Computed values

gas-phase dissociation TiCl3(OEt) → TiCl3 + OEt by ωB97M-V//ωB97X-D3(BJ) (remark: not checked against measurements; a structure keeps a stray imaginary mode) → bond dissociation energy at 0 K 3.82 eV
single nickel adatom on one pseudomorphic layer of Ni on Ru(0001) by transition-state theory on PBEsol (remark: not checked against measurements; it's partly embedded in the top layer; the added element's arrangement is assumed) → rate per path of hopping in the easiest direction (25 °C) 9.4e+06 s⁻¹, rate per path of hopping in the easiest direction (100 °C) 1.4e+08 s⁻¹, rate per path of hopping in the easiest direction (250 °C) 2.9e+09 s⁻¹, rate per path of hopping in the easiest direction (400 °C) 1.6e+10 s⁻¹
the reaction SiBr2I* → SiBr2* + I* on Si-terminated ZrSi2(021) (axes c < a < b) by r2SCAN+rVV10//rev-vdW-DF2 (remark: the same calculation in rev-vdW-DF2 missed its lab check) → activation barrier from the adsorbed reactant 0.05 eV
OH-terminated amorphous SiO$_2$ (4.1 OH nm⁻²), N atom (in C6H20AlN3; bonded to H, 2 C and Al) of reacted Al(NMe2)3 (turned into C6H20AlN3 (with H2 from the slab, on O)), adsorbed at an areal density of 0.69/nm² by HSE06 ΔSCF on r2SCAN+rVV10 geometries (remark: its lab check passed, but had no case like this; one small patch, and a learned potential made the glass; the surface is metastable, as it has a lower form; other products may be lower) → core-level N 1s binding energy (from the vacuum level of the adsorbate-free surface, calibrated to one measured line) 406.81 eV
loss of neutral CF$_3$ on electron ionization of gas-phase Si(CF$_3$) to leave Si⁺ and 2 free electrons by B2GP-PLYP-D3(BJ)//ωB97X-D3(BJ) (remark: not checked against measurements) → thermochemical threshold energy at 0 K 10.75 eV
the gas-phase reaction InMe2(OiPr) + NH3 → InMe2(NH2) + iPrOH by PBE0-D3(BJ) (remark: not checked against measurements; the saddle lies below the separated products; the reactants first form a complex; the barrier from the reactants' complex may be much higher) → activation enthalpy at 298 K (one step, from separated reactants) -38.9 kJ/mol, activation entropy at 298 K and 1 bar (one step, from separated reactants) -164 J/(mol K)
gas-phase dissociative ionization e⁻ + EtCp → C7H8⁺ (SMILES CCC1=CC=C[C]1) + H + 2 e⁻, parent molecule: ethylcyclopentadienyl radical by ωB97M-V//ωB97X-D3(BJ) (remark: not checked against measurements; a ground state's spin is unsure) → thermochemical threshold energy at 0 K 12.95 eV
In-Zn-O in the amorphous phase (In:Zn at. ratio 1:2), Zn atom (bonded to 3 O; to 4 O without the defect; 3.93 Å from the defect) at interstitial H (charge -1; as a hydroxyl; nearest metals Zn at 2.4 Å, In at 2.4 Å, In at 2.8 Å, Zn at 3.0 Å and In at 3.0 Å) by DFT-r2SCAN (remark: not checked against measurements; a learned potential made the glass; it may ionize in a larger cell; metals trap two of the electrons, and in HSE06 such forms are almost never as stable as charge +1; without the cell's charged background, about 0.2 eV higher per unit of positive charge; with the core hole its sign may differ) → initial-state Zn 1s binding-energy shift (relative to its element's mean in the defect-free film) 0.35 eV, initial-state Zn 1s binding-energy shift (relative to the same atom without the defect) 0.86 eV
W$_3$CoB$_3$ [Cmcm, no. 63], r2SCAN-optimized geometry with lattice parameters a < b < c by r2SCAN+SOC → mean Fermi velocity 2.82 ×10⁵ m/s
two-atom system of uncharged Pd and La in free space, spin-polarized (unrestricted), lowest state found by scalar-relativistic r2SCAN → net number of unpaired spins (0.8 Å apart) 3, net number of unpaired spins (0.9 Å apart) 1, net number of unpaired spins (1 Å apart) 1, net number of unpaired spins (1.1 Å apart) 1, net number of unpaired spins (1.2 Å apart) 1, net number of unpaired spins (1.3 Å apart) 1
Al$_2$O$_3$(0001) (α phase, clean surface), ordered monolayer of the alcohol C4H10O (R-OH → RO* + H*, R = butyl, H* on a surface anion), 2.56 molecules/nm², 1 per cell by rev-vdW-DF2 (remark: this kind of calculation missed its lab check; such changes were mostly too negative) → change in work function on coating (the step in the vacuum level, with no band bending) -0.55 eV
non-crystalline In–Ga–Zn oxide with [In]:[Ga]:[Zn] = 1:1:2, nearest metal to an H on metal at interstitial H (charge -1) by HSE06 on r2SCAN geometries (remark: such values missed their lab check; a learned potential made the glass; some sites include a lasting rearrangement of the glass; most sites probably have a lower form) → size of the quadrupole coupling C_Q of ⁶⁷Zn (mean over 14 sites where that is Zn) 24.6 MHz, size of the quadrupole coupling C_Q of ⁶⁷Zn (lowest of 14 sites where that is Zn) 5.9 MHz, size of the quadrupole coupling C_Q of ⁶⁷Zn (highest of 14 sites where that is Zn) 44.4 MHz, scatter (1σ) of the size of the quadrupole coupling C_Q of ⁶⁷Zn (over 14 sites where that is Zn) 10.2 MHz, size of the quadrupole coupling C_Q of ⁶⁷Zn (mean over the 9 sites where it's bonded to 3 O and 1 H) 27.5 MHz, size of the quadrupole coupling C_Q of ⁶⁷Zn (mean over the 4 sites where it's bonded to 4 O and 1 H) 21.2 MHz
hexagonal boron nitride, vacancy-vacancy pair (VN–VB), at the measured lattice, charge -1, spin 1/2, about C2v symmetry, nucleus: B with 3 N at 1.43 to 1.45 Å, 3.78 Å from the atom with the most spin, mean of 2 alike by DFT-HSE06 (remark: in a test radical the isotropic part was over 25% off the all-electron value) → principal ¹¹B hyperfine value (smallest in size) 1.16 MHz, principal ¹¹B hyperfine value (middle in size) 1.47 MHz, principal ¹¹B hyperfine value (largest in size) 2.84 MHz, core-polarization part of the isotropic ¹¹B hyperfine coupling -0.11 MHz
the gas-phase abstraction AlCl3 + H → AlCl2 + HCl by CCSD(T)//ωB97X-D3(BJ) (remark: the same calculation in ωB97M-V missed its lab check on activation energies) → activation enthalpy at 298 K (from separated reactants, doublet path) 62.7 kJ/mol
gaseous SnEt⁺, singlet, cation of: ethyltin by ωB97X-D3(BJ) → Sn-C distance (center to ligand) 2.112 Å
(2×1)-O/Mo(110) with 1/2 ML of O at 3-fold sites, reaction BuSH → SBu* + H* (by S-H scission, with the H going to the surface's O; BuSH = butanethiol), lateral cell area 1.12 nm², under 10 Pa of gas by transition-state theory on r2SCAN+rVV10 (remark: this method missed its lab check on sticking probabilities; the product can fall back, so it assumes a further step that takes 1 s) → log10 of the net rate per site in s⁻¹, ignoring competing reactions (150 °C) 3.7, log10 of the net rate per site in s⁻¹, ignoring competing reactions (250 °C) 2.5, log10 of the net rate per site in s⁻¹, ignoring competing reactions (350 °C) 0.0, log10 of the net rate per site in s⁻¹, ignoring competing reactions (450 °C) -1.8
melt-quenched amorphous InGaZnO$_4$ (quench rate 3 K/ps), O atom (bonded to 1 In, 1 Ga and 2 Zn; 3.71 Å from the defect) at an O vacancy holding one H (charge -1; as H on metal; the missing O was bonded to 1 In, 1 Ga and 2 Zn; nearest metals Zn at 1.6 Å, Zn at 1.9 Å, Ga at 2.2 Å, In at 2.6 Å and Ga at 3.0 Å) by DFT-r2SCAN (remark: such values missed their lab check; a learned potential made the glass; metals trap two of the electrons, and in HSE06 such forms are almost never as stable as charge +1) → quadrupole coupling C_Q of ¹⁷O -3.96 MHz, field-gradient asymmetry η 0.51
one He atom on free-standing pristine hexagonal bilayer SiO2, at the transition state for passing through by r2SCAN+rVV10 → deformation energy of the sheet 0.00 eV, net spin moment 0.00 μB
an isolated pair of neutral K and As atoms, lowest electronic state found, spin-unrestricted by scalar-relativistic Hartree-Fock (remark: unlike r2SCAN's) → net number of unpaired spins (0.8 Å apart) 4
Ga-Zn-O in the amorphous phase (Ga:Zn at. ratio 1:5), O atom (bonded to 2 Ga and 1 Zn; 3.55 Å from the defect) at an O vacancy (charge +2; the missing O was bonded to 1 Ga and 2 Zn; nearest metals Zn at 2.3 Å, Zn at 2.6 Å, Zn at 2.7 Å, Zn at 2.7 Å and Ga at 3.1 Å) by DFT-r2SCAN (remark: not checked against measurements; a learned potential made the glass; includes a lasting rearrangement of the glass; without the cell's charged background, about 0.2 eV higher per unit of positive charge; with the core hole its sign may differ) → initial-state O 1s binding-energy shift (relative to its element's mean in the defect-free film) 0.50 eV, initial-state O 1s binding-energy shift (relative to the same atom without the defect) 0.30 eV
reaction InClBr(g) + e⁻ → InBr⁺(g) + Cl⁻(g) + e⁻ by CCSD(T)//ωB97X-D3(BJ) (remark: not checked against measurements) → thermochemical threshold energy at 0 K 7.57 eV
Na/Sc co-substituted wurtzite ZnO with cation-site fractions of 4.17% Na and 4.17% Sc, zero stress, one Zn$_{44}$Na$_2$Sc$_2$O$_{48}$ special quasirandom structure (SQS) by DFT-HSE06 (remark: not checked against measurements) → static permittivity perpendicular to c (at fixed strain) 8.07, static permittivity along c (at fixed strain) 9.28
As-substituted TaSi$_2$(10-12) (Si-terminated, one Si → As, site depth 0.4 Å) by rev-vdW-DF2 → height of As above the clean surface's top atoms -0.20 Å, displacement of As from the lattice site 0.18 Å, distance from As to the nearest Si 2.59 Å, distance from As to the nearest Ta 2.71 Å, Bader charge of As -0.64 e, largest displacement of a host atom 0.07 Å
the reaction CH3CHNHCH3* → CH3CNHCH3* + H* on Ir(111) by harmonic transition-state theory on r2SCAN+rVV10//rev-vdW-DF2 (remark: the same calculation in rev-vdW-DF2 missed its lab check on barriers) → log10 of the forward rate constant in s⁻¹ (200 °C) 10.0, log10 of the forward rate constant in s⁻¹ (300 °C) 10.5, log10 of the forward rate constant in s⁻¹ (400 °C) 10.9, log10 of the backward rate constant in s⁻¹ (300 °C, per site at unit coverages) 6.5